First-principles data

Compound  Space group  System  Functional  Remark  Result
diamond cubic silicon  -  nitrogen–arsenic complex (N_i–As_Si), charge +1, spin 1/2, about C1 symmetry, nucleus: Si with 4 Si at 2.33 to 2.36 Å, 3.72 Å from the atom with the most spin, the higher in isotropic coupling's size of 2 such  HSE06  this charge is never the stable one  net spin on the atom (in its Voronoi cell) 0.031 electrons; net s spin on the atom (in its PAW sphere) 0.003 electrons; net p spin on the atom (in its PAW sphere) 0.010 electrons; net d spin on the atom (in its PAW sphere) 0.001 electrons
the reaction Ru(chd)(CO)3* + O* → Ru(CO)3* + cyclo[CH(O)CH2CH2CHCHCH]* on Ru(0001) precovered with 7.5 O per nm²  -  1.59 nm² cell, chd: 1,3-cyclohexadiene  rev-vdW-DF2  this method missed its lab check on clean surfaces' barriers; the barrier may be too high, as the path starts above the reactants' lowest state; only an estimate, as no saddle converged  activation barrier from the separately adsorbed reactants 3.54 eV
ZrO2 (polar orthorhombic, No. 29) doped with Nb on 12.5% of cation sites and N on 6.25% of anion sites  -  stress-free, single Zr28Nb4O60N4 special quasirandom structure, lowest-barrier path found without constraints for polarization reversal in 32 formula units  r²SCAN  not checked against measurements  switching barrier 33.7 meV per formula unit
monoclinic HfO2  P21/c  Cd on Hf's site, charge -2  r²SCAN  such values missed their lab check, which had only other elements; the frozen core may make Hf's shifts 10 to 20% too large  initial-state Hf 4f binding-energy shift from the perfect crystal (one atom 3.3 Å from the defect's centre) -0.57 eV; initial-state Hf 4f binding-energy shift from the perfect crystal (one atom 3.4 Å from the defect's centre, the lower in value of 2 sorts there) -0.53 eV; initial-state Hf 4f binding-energy shift from the perfect crystal (mean over 3 atoms 3.4 Å from the defect's centre, the higher in value of 2 sorts there) -0.42 eV; initial-state Hf 4f binding-energy shift from the perfect crystal (one atom 3.5 Å from the defect's centre, the lower in value of 2 sorts there) -0.55 eV; initial-state Hf 4f binding-energy shift from the perfect crystal (one atom 3.5 Å from the defect's centre, the higher in value of 2 sorts there) -0.43 eV; initial-state Hf 4f binding-energy shift from the perfect crystal (one atom 3.9 Å from the defect's centre) -0.58 eV